Computed values

formula & method & Y–Cl interatomic distance for the bond that reacts in the first reactant [angstrom] & first-reactant Mayer bond order for the Y–Cl bond that undergoes reaction & first reactant's Hirshfeld charge on yttrium [e] & separation between the Si and H atoms of the second reactant's reacting bond [angstrom] & MBO(Si–H) for the reacting bond in the second reactant & Hirshfeld charge on Si in the second reactant [e] \\
\hline
the gas-phase ligand exchange YCl3 + SiH(CH3)3 → YHCl2 + SiCl(CH3)3 & ωB97X-D3(BJ) & 2.43 & 1.02 & 0.87 & 1.49 & 0.94 & 0.36 \\